First-principles data

HfO2 [Pca21], interstitial Ta
functional: r²SCAN with HSE06 band edges
remark: a lower state may be missing; spin-orbit coupling matters here, and is left out; less sure for a partly filled d or f shell; the host's gap may be too narrow
transition level above valence band (+1/-1): 4.96 eV
transition level below conduction band (+1/-1): 1.12 eV